Computed values

DFT (PBE) gives hexagonal LiPt [No. 187] a density of states within about 0.2 eV of the Fermi level of 0.320 states/eV per atom and a mean Fermi velocity of 8.564 10⁵ m/s.
SevenNet-l3i5 (machine-learned potential) gives HP3-S$_{2}$Si a lowest optical phonon at the zone centre (negative if imaginary) of 104.1 cm⁻¹.
DFT (PBEsol) predicts that cubic MoO$_{2}$ [No. 225] has a theoretical band gap of 0.21 eV.
DFT (r2SCAN) gives orthorhombic Ag$_{5}$CuGe$_{2}$ [No. 25] a density of states within about 0.2 eV of the Fermi level of 0.260 states/eV per atom.
DFT (PBE) predicts that orthorhombic Co$_{3}$La$_{2}$ [No. 64] (biaxially strained by +2% in the (001) plane) has a net magnetic moment of 0.37 μB/atom.
DFT (PBEsol) gives monoclinic ordered In$_{0.25}$Ga$_{0.375}$Al$_{0.375}$N [No. 6] (biaxially strained by -0.5% in the (100) plane) a mean electron effective mass of 0.18 m_e.
DFT (PBE) predicts that monoclinic NbO$_{5}$P [No. 9] (constrained to the NbSbO$_{5}$ lattice) has a mean distance to the nearest neighbour of 1.658 Å and a mean distance from the P site to its 6 nearest neighbours of 2.062 Å.
DFT (LDA) predicts that rhombohedral In$_{3}$O$_{6}$Sc [No. 146] has a lattice constant a of 5.417 Å, a lattice constant c of 14.36 Å, a density of 6.627 g/cm³ and a mean distance to the nearest neighbour of 2.086 Å.